Calculated properties

We ran r2SCAN+rVV10 on Ca and Hf co-doped wurtzite AlN (8.33% and 8.33% of cation sites, respectively) ((0001) film, equibiaxial strain 0%, one SQS realization, cell contents Al40Ca4Hf4N48) and found that its density is 4.055 g/cm³, its effective polar phonon frequency (⊥ c) is 618 cm-1 and its ω_eff,∥ of the polar phonons (∥ c) is 541 cm-1.

We ran r2SCAN+rVV10 on Zr-doped wurtzite Zn0.67Mg0.33O with Zr on 2.08% of cation sites and charge-compensating vacancies on 2.08% of cation sites (fully relaxed Zn30Mg16ZrO48 supercell, one special quasi-random structure) and found that its density is 4.732 g/cm³, its effective polar phonon frequency (⊥ c) is 437 cm-1 and its ω_eff,∥ of the polar phonons (∥ c) is 354 cm-1.

When the tetragonal (P42/nmc) phase of ZrO2 doped with Ba on 3.12% of cation sites, with 1.56% of the O sites vacant for charge compensation (Zr31BaO63 SQS supercell, one configuration, matched to the polar phase's (001) plane at +1% biaxial strain, own lowest-energy orientation) is calculated with r2SCAN+rVV10 (remark: the tetragonal cell is distorted, and is tetragonal only on average), the density is 5.926 g/cm³ and the effective phonon frequency of the polar modes is 202 cm-1.

When polar Pca2₁ Hf0.5Zr0.5O2 containing In on 18.8% of cation sites together with compensating O-site vacancies on 4.69% of O sites (fully relaxed Hf13Zr13In6O61 supercell, one special quasi-random structure) is calculated with r2SCAN+rVV10 (remark: the polar phase is strongly distorted; a more distorted form of the stress-free polar phase is lower), the density is 7.968 g/cm³ and the effective phonon frequency of the polar modes is 274 cm-1.